Formula & System & Method & Remark & Bond dissociation energy at 0 K [eV] \\
\hline
dissociation of AsHI into AsI and H in the gas phase & - & CCSD(T)//ωB97X-D3(BJ) & not checked against measurements & 2.72 \\
unimolecular decomposition of AlCl2(OH)(g) to AlCl(OH)(g) and Cl(g) & - & CCSD(T)//ωB97X-D3(BJ) & not checked against measurements & 5.04 \\
gas-phase dissociation SiH3(dmae) → SiH3 + dmae & dmae: 2-dimethylaminoethoxo & r²SCAN-D4//ωB97X-D3(BJ) & not checked against measurements & 4.18 \\
dissociation of TiCl$_4$(AsH$_3$) into TiCl$_3$(AsH$_3$) and Cl in the gas phase & - & r²SCAN-D4//ωB97X-D3(BJ) & not checked against measurements & 3.70 \\
dissociation of TeF$_2$ into TeF and F in the gas phase & - & ωB97M-V//ωB97X-D3(BJ) & not checked against measurements & 3.62 \\
the gas-phase dissociation SiMe2(OSiMe3) → SiMe2 + OSiMe3 & - & r²SCAN-D4//ωB97X-D3(BJ) & not checked against measurements & 4.67 \\
gas-phase dissociation Sn(CH2SiMe3)Cl3 → Sn(CH2SiMe3)Cl2 + Cl & - & r²SCAN-D4//ωB97X-D3(BJ) & not checked against measurements & 3.67 \\
dissociation of InH(OH)$_2$ into In(OH)$_2$ and H in the gas phase & - & r²SCAN-D4//ωB97X-D3(BJ) & not checked against measurements & 2.74 \\
dissociation of MoF$_2$Cl$_2$ into MoF$_2$Cl and Cl in the gas phase & - & ωB97M-V//ωB97X-D3(BJ) & not checked against measurements & 3.27 \\
the gas-phase dissociation SiH2I2 → SiH2I + I & - & r²SCAN-D4//ωB97X-D3(BJ) & not checked against measurements & 2.96 \\
the gas-phase dissociation AlH(OiPr) → Al(OiPr) + H & - & PBE0-D3(BJ)//ωB97X-D3(BJ) & not checked against measurements & 1.47 \\
gas-phase dissociation PH2(OiPr) → PH2 + OiPr & - & B2GP-PLYP-D3(BJ)//ωB97X-D3(BJ) & not checked against measurements & 3.39 \\
the gas-phase dissociation LaCl2(NMe2) → LaCl(NMe2) + Cl & - & B2GP-PLYP-D3(BJ)//ωB97X-D3(BJ) & not checked against measurements & 5.36 \\
dissociation of TeOF$_2$ into TeOF and F in the gas phase & - & CCSD(T)//ωB97X-D3(BJ) & not checked against measurements & 4.21 \\
the gas-phase dissociation ZrFCl3 → ZrFCl2 + Cl & - & CCSD(T)//ωB97X-D3(BJ) & not checked against measurements & 4.94 \\
dissociation of SiH(SH) into Si(SH) and H in the gas phase & - & B2GP-PLYP-D3(BJ)//ωB97X-D3(BJ) & not checked against measurements & 3.09 \\